Simulation summary

Within r2SCAN, CdSnSbAs (Cc, No. 9) is found to have a ΔH_f of -0.14 eV/atom. Within r²SCANh, Mg8Hg8Si16SbAs31 (P1) is found to have a ΔH_f of -0.24 eV/atom. Lu2FeC4 (Ibam, No. 72) was studied in r²SCAN+rVV10, where its ΔH_f equals -0.38 eV/atom. KSbO3-type Bi3Ru3O11 was studied in r2SCAN, where its ΔH_f equals -1.24 eV/atom. Within HSEsol, Mg8Ga16OTe15Se16 (P1, No. 1) is found to have a ΔH_f of -0.78 eV/atom. Within r2SCAN, wolframite-type MnMoO4 (P2/c) is found to have a ΔH_f of -2.16 eV/atom. When MnMoO4 (C2/m) is measured, the formation enthalpy is -284.8 kcal/mol (298 K, solution calorimetry). NiAuIn4 (P4/mmm, No. 123) was studied in r2SCAN, where its ΔH_f equals -0.25 eV/atom. Within r2SCAN, Ga2AlAsTe3 (P1, No. 1) is found to have a ΔH_f of -0.43 eV/atom.